{"compound": "V_O near the interface of orthorhombic Hf0.5Zr0.5O2 with its (100) face on amorphous SiO2", "system": "5.7 Å into the amorphous SiO2 from interface 1, at a site bonded to 2 Si", "method": "HSE06", "remark": "one site in one model; includes a wider rearrangement of the stack; not converged with the cell's size; this method missed its lab check", "transition level above valence band of orthorhombic Hf0.5Zr0.5O2 (+2/0) [eV]": 3.19, "transition level below conduction band of orthorhombic Hf0.5Zr0.5O2 (+2/0) [eV]": 2.38, "transition level above valence band of amorphous SiO2 (+2/0) [eV]": 3.62, "transition level below conduction band of amorphous SiO2 (+2/0) [eV]": 3.85}